First-principles data

Compound, Space group, System, Method, Remark, Formation energy [eV/atom]
Cu2 In1 Se4 Tl1, P2221, periodic 2/2 multilayer, DFT (r2SCAN), -, -0.43
ZrMoSe4, Cm, -, HSE06+D3(BJ), doubtful: it includes the strain energy of another functional's geometry, -0.93
LaCoCuSi2, P4/nmm, -, DFT (r2SCAN), -, -0.59
Co1 W1, Pmma, -, DFT (r2SCAN), -, 0.21
ScInTeSe, Pm, 1 + 1 superlattice, SG4, -, -0.97
LaYTa2O8, P2/c, 2 + 2 superlattice, BLYP, doubtful: it includes the strain energy of another functional's geometry, -3.54
Ge1 Nd1 Pt2 Si1, I4mm, periodic 1/1 multilayer, MACE-MPA-0 (machine-learned potential), -, -0.96
Ca1 Si4 U1, Pmma, periodic 2/2 multilayer, PET-OMat-S (machine-learned potential), not the ground state, -0.30
Cr6 Cu1 Pt1, Pm-3, periodic 1/1 multilayer, DFT (PBEsol), -, 0.08
Ag2 Al1 Ga1 O4, R-3m, periodic 1/1 multilayer, DFT (r2SCAN), -, -1.80
N2 Ti1 V1, R-3m, periodic 2/2 multilayer, DFT (PBEsol), -, -1.57
Zr4MnFeZn2, Pmma, 2 + 2 superlattice, DFT (r2SCAN), -, -0.14